Computed values

Q: What does SevenNet-l3i5 (machine-learned potential) give for MgSnAsSb (R3m)?
A: The elastic constant C44 is 6.15 GPa, the Poisson's ratio (Hill average) is 0.370, the longitudinal speed of sound in a polycrystal is 3.353 km/s, the transverse speed of sound in a polycrystal is 1.522 km/s and the elastic Debye temperature is 161.6 K.

Q: What does r2SCAN meta-GGA give for PdGe (P213)?
A: The lowest optical phonon at the zone centre (negative if imaginary) is 62.23 cm⁻¹.

Task: estimate the evGW0@r2SCAN result for ordered Cd0.25Hg0.25Zn0.5S (Cm) (uniaxial [010] strain of +1.5%).
Answer: theoretical smallest direct gap 2.219 eV

Task: estimate the MACE-MPA-0 (machine-learned potential) result for AuHg2GaTe4 (I-42m).
Answer: volume 34 Å³/atom

Q: What does r2SCAN meta-GGA give for NiPd2In3 (P-3m1)?
A: The density of states within about 0.2 eV of the Fermi level is 0.376 states/eV per atom.

Q: What does MACE-MPA-0 (machine-learned potential) give for SnPb5Si4Ge2 (Cm)?
A: The formation energy is 0.3 eV/atom.

Q: What does sX-LDA give for Hf2N2S (Immm) (uniaxial [010] strain of -1.2%)?
A: The theoretical smallest direct gap is 2.723 eV.

Q: What does HSE06 hybrid DFT give for Y2ZnIn (Amm2)?
A: The formation energy is -0.5 eV/atom.

Task: estimate the DFT-LDA result for K2NaBi (P6_3/mmc) (-2% (0001) biaxial strain).
Answer: theoretical band gap 0.0 eV

Task: estimate the AM05 result for AlB4P5 (R3m) (remark: doubtful: it includes the strain energy of another functional's geometry).
Answer: formation energy -0.3 eV/atom

Task: estimate the PET-OMat-S (machine-learned potential) result for D022 TaNi3 (I4/mmm) (-2.4% biaxial strain in the (001) plane).
Answer: energy relative to the unstrained cell 15.21 meV/atom and mean in-plane stress, positive in tension -8.780 GPa

Q: What does DFT (PBEsol) give for HfWCu (P4/nmm)?
A: The density is 14.83 g/cm³, the mean distance to the nearest neighbour is 2.678 Å, the lattice constant a is 3.220 Å, the lattice constant c is 9.197 Å and the mean distance from the W site to its 14 nearest neighbours is 2.975 Å.